| crystal | symmetry | method | remark | result |
|---|---|---|---|---|
| ZnPbAsSb | Cc | PET-MAD-S 1.6 (machine-learned potential) | - | arithmetic mean of the Voigt and Reuss shear moduli 22.56 GPa; aggregate Young's modulus Y (VRH) 58.48 GPa; ν$_{VRH}$ 0.296; longitudinal sound speed in the polycrystalline material 3.438 km s⁻¹; v$_t$ (polycrystal) 1.851 km s⁻¹; Debye temperature from elastic wave velocities 198.9 K |
| MgCdCuInSe$_4$ | Cm | MACE-MPA-0 (machine-learned potential) | - | arithmetic mean of the Voigt and Reuss shear moduli 15.80 GPa; aggregate Young's modulus Y (VRH) 42.27 GPa; maximum zone-centre vibrational frequency of the computational cell 278.8 1/cm; ΔE$_{mix}$ vs. Cm Mg$_2$CuInSe$_4$ and Cm Cd$_2$CuInSe$_4$ 2.350 meV atom⁻¹; ν$_{VRH}$ 0.338; longitudinal sound speed in the polycrystalline material 3.645 km s⁻¹ |
| Fe2GaGe | Fm-3m | PET-OMat-S (machine-learned potential) | - | arithmetic mean of the Voigt and Reuss shear moduli 70.06 GPa; aggregate Young's modulus Y (VRH) 185.4 GPa; elastic modulus C$_{11}$ 270.2 GPa; elastic modulus C$_{12}$ 126.9 GPa; elastic modulus C$_{44}$ 69.04 GPa; ν$_{VRH}$ 0.323 |
| BaCa$_2$Zn | P4/mmm | MACE-MPA-0 (machine-learned potential) | - | arithmetic mean of the Voigt and Reuss shear moduli 11.37 GPa; aggregate Young's modulus Y (VRH) 28.44 GPa; elastic modulus C$_{11}$ 40.72 GPa; elastic modulus C$_{12}$ 6.05 GPa; elastic modulus C$_{13}$ 11.33 GPa; elastic modulus C$_{33}$ 32.28 GPa |
| LaPd$_4$Au | Cmmm | PET-OMat-S (machine-learned potential) | - | arithmetic mean of the Voigt and Reuss shear moduli 45.39 GPa; aggregate Young's modulus Y (VRH) 120.8 GPa; ν$_{VRH}$ 0.330; longitudinal sound speed in the polycrystalline material 4.052 km s⁻¹; v$_t$ (polycrystal) 2.040 km s⁻¹; Debye temperature from elastic wave velocities 253.8 K |
| HgCd2STe2 | C2 | PET-OMat-S (machine-learned potential) | - | arithmetic mean of the Voigt and Reuss shear moduli 14.68 GPa; aggregate Young's modulus Y (VRH) 38.42 GPa; ν$_{VRH}$ 0.309; longitudinal sound speed in the polycrystalline material 2.804 km s⁻¹; v$_t$ (polycrystal) 1.475 km s⁻¹; Debye temperature from elastic wave velocities 159.4 K |
| Ti$_6$PdCd | Pm$\bar{3}$ | PET-MAD-S 1.6 (machine-learned potential) | - | arithmetic mean of the Voigt and Reuss shear moduli 56.74 GPa; aggregate Young's modulus Y (VRH) 145.9 GPa; elastic modulus C$_{11}$ 202.7 GPa; elastic modulus C$_{12}$ 69.07 GPa; elastic modulus C$_{44}$ 50.88 GPa; ν$_{VRH}$ 0.286 |
| RuWP$_2$ | P6$_3$/mmc | PET-OMat-S (machine-learned potential) | - | arithmetic mean of the Voigt and Reuss shear moduli 56.03 GPa; aggregate Young's modulus Y (VRH) 154.5 GPa; elastic modulus C$_{11}$ 233.7 GPa; elastic modulus C$_{12}$ 214.2 GPa; elastic modulus C$_{13}$ 149.0 GPa; elastic modulus C$_{33}$ 444.4 GPa |
| Hg3Se2Te | P3m1 | Stillinger-Weber (force field) | - | arithmetic mean of the Voigt and Reuss shear moduli 16.50 GPa; aggregate Young's modulus Y (VRH) 44.37 GPa; elastic modulus C$_{11}$ 70.58 GPa; elastic modulus C$_{12}$ 36.43 GPa; elastic modulus C$_{13}$ 34.40 GPa; elastic modulus C$_{33}$ 75.53 GPa |
| CsRbAuI | F$\bar{4}$3m | PET-MAD-S 1.6+D3(BJ) (machine-learned potential) | - | arithmetic mean of the Voigt and Reuss shear moduli 7.57 GPa; aggregate Young's modulus Y (VRH) 19.45 GPa; elastic modulus C$_{11}$ 28.04 GPa; elastic modulus C$_{12}$ 8.66 GPa; elastic modulus C$_{44}$ 6.41 GPa; ν$_{VRH}$ 0.285 |
| Cs$_2$LuAgBr$_6$ | Fm$\bar{3}$m | MACE-MPA-0 (machine-learned potential) | - | arithmetic mean of the Voigt and Reuss shear moduli 7.82 GPa; aggregate Young's modulus Y (VRH) 20.81 GPa; elastic modulus C$_{11}$ 30.52 GPa; elastic modulus C$_{12}$ 15.53 GPa; elastic modulus C$_{44}$ 8.04 GPa; ν$_{VRH}$ 0.331 |
| Tl2PdHgBr6 | C2/m | DFT (PBEsol) | - | arithmetic mean of the Voigt and Reuss shear moduli 5.92 GPa; aggregate Young's modulus Y (VRH) 15.65 GPa; ν$_{VRH}$ 0.321; longitudinal sound speed in the polycrystalline material 1.881 km s⁻¹; v$_t$ (polycrystal) 0.965 km s⁻¹ |
| K$_3$TlBr$_4$ | Pm$\bar{3}$m | PET-OMAD-S (machine-learned potential) | - | arithmetic mean of the Voigt and Reuss shear moduli 7.76 GPa; aggregate Young's modulus Y (VRH) 20.18 GPa; maximum zone-centre vibrational frequency of the computational cell 116.9 1/cm; ΔE$_{mix}$ vs. Fm$\bar{3}$m KBr and Fm$\bar{3}$m TlBr -2.993 meV atom⁻¹; ν$_{VRH}$ 0.300; longitudinal sound speed in the polycrystalline material 2.677 km s⁻¹ |
| LaAu$_4$ | I4/mmm | PET-OMAD-S (machine-learned potential) | - | arithmetic mean of the Voigt and Reuss shear moduli 10.22 GPa; aggregate Young's modulus Y (VRH) 29.72 GPa; elastic modulus C$_{11}$ 144.4 GPa; elastic modulus C$_{12}$ 108.4 GPa; elastic modulus C$_{13}$ 79.97 GPa; elastic modulus C$_{33}$ 136.5 GPa |
| Ga2SnSi3O11 | P1 | rVV10 | - | arithmetic mean of the Voigt and Reuss shear moduli 29.24 GPa; aggregate Young's modulus Y (VRH) 72.26 GPa; ν$_{VRH}$ 0.235 |
| BeHg3S2Se2 | Fmm2 | DFT (PBEsol) | - | arithmetic mean of the Voigt and Reuss shear moduli 21.23 GPa; aggregate Young's modulus Y (VRH) 57.13 GPa; maximum zone-centre vibrational frequency of the computational cell 522.2 1/cm; ΔE$_{mix}$ vs. P$\bar{4}$m2 Be$_2$SSe and P$\bar{4}$m2 Hg$_2$SSe 23.16 meV atom⁻¹; ν$_{VRH}$ 0.345; longitudinal sound speed in the polycrystalline material 3.494 km s⁻¹ |
| CsLuSSe | R3m | DFT (PBEsol) | - | arithmetic mean of the Voigt and Reuss shear moduli 25.45 GPa; aggregate Young's modulus Y (VRH) 63.85 GPa; elastic modulus C$_{11}$ 75.79 GPa; elastic modulus C$_{12}$ 26.00 GPa; elastic modulus C$_{13}$ 23.62 GPa |
| Cd4HgSe5 | R3m | DFT (PBEsol) | - | arithmetic mean of the Voigt and Reuss shear moduli 15.04 GPa; aggregate Young's modulus Y (VRH) 41.15 GPa; elastic modulus C$_{11}$ 77.06 GPa; elastic modulus C$_{12}$ 42.00 GPa; elastic modulus C$_{13}$ 37.02 GPa; elastic modulus C$_{33}$ 80.98 GPa |
| Mn$_3$CoNi$_2$ | Pmmm | MEAM (force field) | not the ground state | arithmetic mean of the Voigt and Reuss shear moduli 60.00 GPa; aggregate Young's modulus Y (VRH) 160.8 GPa; ν$_{VRH}$ 0.341; longitudinal sound speed in the polycrystalline material 5.521 km s⁻¹; v$_t$ (polycrystal) 2.715 km s⁻¹; Debye temperature from elastic wave velocities 401.0 K |
| Sc4Pd3PtBi4 | P-43m | DFT (PBEsol) | - | arithmetic mean of the Voigt and Reuss shear moduli 42.20 GPa; aggregate Young's modulus Y (VRH) 111.0 GPa; elastic modulus C$_{11}$ 147.4 GPa; elastic modulus C$_{12}$ 76.36 GPa; elastic modulus C$_{44}$ 47.36 GPa; ν$_{VRH}$ 0.315 |
| Pt2AgGa2 | P-3m1 | PET-OMat-S (machine-learned potential) | - | arithmetic mean of the Voigt and Reuss shear moduli 19.34 GPa; aggregate Young's modulus Y (VRH) 55.14 GPa; elastic modulus C$_{11}$ 154.7 GPa; elastic modulus C$_{12}$ 112.8 GPa; elastic modulus C$_{13}$ 103.8 GPa; elastic modulus C$_{33}$ 166.3 GPa |
| FrNiH | Cmcm | HSE06 hybrid DFT | - | arithmetic mean of the Voigt and Reuss shear moduli 6.07 GPa; aggregate Young's modulus Y (VRH) 16.38 GPa; ν$_{VRH}$ 0.348; longitudinal sound speed in the polycrystalline material 2.021 km s⁻¹; v$_t$ (polycrystal) 0.976 km s⁻¹; Debye temperature from elastic wave velocities 112.4 K |
| LaInS2 | Amm2 | PET-OMAD-S (machine-learned potential) | - | arithmetic mean of the Voigt and Reuss shear moduli 25.03 GPa; aggregate Young's modulus Y (VRH) 65.38 GPa; ν$_{VRH}$ 0.306; longitudinal sound speed in the polycrystalline material 3.962 km s⁻¹; v$_t$ (polycrystal) 2.095 km s⁻¹; Debye temperature from elastic wave velocities 244.7 K |
| ScAgSSe | R$\bar{3}$m | DFT (PBEsol) | - | arithmetic mean of the Voigt and Reuss shear moduli 13.44 GPa; aggregate Young's modulus Y (VRH) 38.11 GPa; elastic modulus C$_{11}$ 89.98 GPa; elastic modulus C$_{12}$ 80.89 GPa; elastic modulus C$_{13}$ 61.17 GPa |